Computed values

| Formula | Symmetry | Functional | Remark | ΔH<sub>mix</sub> relative to CGe<sub>2</sub>Si<sub>5</sub> (I-42m) and CGe<sub>2</sub>Pb<sub>5</sub> (I-42m) [meV/atom] |
|---|---|---|---|---|
| CGe<sub>2</sub>Pb<sub>4</sub>Si | No. 121 | TPSS | doubtful: it includes the strain energy of another functional's geometry | 170.3 |